{"formula": "amorphous HfO2 with 6.7 OH per 100 Å² of surface", "case": "reaction O-H* + HfCl4 → O-HfCl3* + HCl at a full inhibitor layer of dichlorodimethylsilane (bound by SiMe2Cl2 + H* → SiC2H6Cl* + HCl; 3.3 per nm²), supercell area 1.19 nm², p_gas = 10 Pa", "xc": "transition-state theory on HSE06-D3(BJ)//r2SCAN+rVV10", "remark": "not checked against measurements; one patch of a glass that a learned potential made; with estimated vibrations", "Arrhenius E_a of the reaction from the adsorbed state at 250 °C [eV]": 2.09, "log10 of the rate constant from the adsorbed state in s⁻¹ at 250 °C": -7.0, "common logarithm of the rate coefficient for the reverse process (per second) at 250 °C": -1.5, "Arrhenius activation energy for product desorption into the gas phase at 250 °C [eV]": 0.19, "250 °C desorption rate constant of the gaseous product, as log10(k/s⁻¹)": 12.4, "log10 of the reaction probability per impingement at T = 250 °C": -17.0}